First-principles data

At the DFT-r2SCAN level, Al4Si3O12(011) (#62) shows a surface formation energy of 1.21 J/m².
According to r2SCAN+rVV10, the (010) face of silver cadmium indium sulfide AgCdInS3 (#8) has a surface formation energy of 0.53 J/m².
According to r2SCAN+rVV10, the (112) surface of Cu2HgSnTe4 (I-4) has a surface formation energy of 0.44 J/m².
According to DFT-r2SCAN, the (101) face of yttrium platinum oxide Y8Pt8O27 (#25) (remark: may be polar) has a surface formation energy of 1.63 J/m².